Formula, Symmetry, Method, Remark, "E_mix (ref. GaAlSb₂ and GaInSb₂, both Cm) [meV/atom]"
Ga₃Al₂InSb₆, "Cm, monoclinic", PBEsol, doubtful: the cell and its end members may not have kept one structure, 9.019